crystal  space group  system  lab value  functional  remark  result
monoclinic NbWGe2Si2  C2/m  pressure: 10 GPa  -  r²SCAN  -  V/N 14.1 Å3/atom
orthorhombic VAu2  Cmcm  +1.2% biaxial strain parallel to (010)  -  r²SCAN  -  theoretical VBM–CBM gap 0.00 eV
orthorhombic Ca4SeTe3  Cmmm  -  -  r²SCAN  -  polycrystalline transverse sound velocity 2.604 km/s; elastic Debye temperature θD 273.3 K
half-Heusler MgCuSb  F-43m  +3% biaxial strain in the (001) plane  -  LAK  -  density of states within about 0.2 eV of the Fermi energy 0.130 states/eV per atom; elastic strain energy 10.70 meV per atom; direction-averaged in-plane stress σip (positive for tension) 2.936 GPa
tetragonal CuAl2PTe2  I-4m2  -  -  PET-MAD-S 1.6+D3(BJ) (machine-learned potential)  -  V/N 24.5 Å3/atom
chalcopyrite ZnGeP2  -  +3% [110] uniaxial strain  unstrained ZnGeP2 (I-42d): smallest direct gap = 2.39 eV (300 K, reflectance spectra)  PBEsol+U  -  theoretical minimum direct band gap 1.068 eV
monoclinic CrFeIr2  P2/m  -  -  OFR2  doubtful  V/N 12.6 Å3/atom
Mg4Te2I3Br  Cm  -  -  r2SCAN+D3(BJ)  -  hole eff. mass (directional harmonic avg.) 0.500 mₑ; Hill shear modulus 13.45 GPa; isotropic Young's modulus in the Voigt–Reuss–Hill (VRH) scheme 33.67 GPa; Poisson's ratio (Voigt–Reuss–Hill average) 0.252